{"compound": "zinc blende GaAs", "space_group": "F-43m", "system": "N–vacancy defect pair (N_As–V_As), charge 0, spin 1/2, about C1 symmetry, nucleus: As with 4 Ga at 2.44 to 2.56 Å, 2.56 Å from the atom with the most spin", "method": "PBEsol on HSE06 geometries", "remark": "this charge is never the stable one; the sign means little, as η is near 1", "⁷⁵As nuclear quadrupole coupling constant [MHz]": 29.5}